At the DFT (r2SCAN) level, YNi4Pt (space group F-43m) shows a lightness (L*) of 82, a CIELAB a* (+ red, − green) of 0.00, a b* value of 0.00 and a C* (CIELAB color) of 0.00.

At the DFT (r2SCAN) level, WCoRu2 (space group P4/mmm) shows a volume of 13.3 Å3/atom.